DFT results

Sc8OsAg2 (space group C2/m) / r²SCAN / opaque-surface solar absorptance α_sol 48 % / VLT (10 nm film) 27 % / width of the hyperbolic region 0.00 eV / ⟨ε2^inter⟩ (800–2500 nm) 34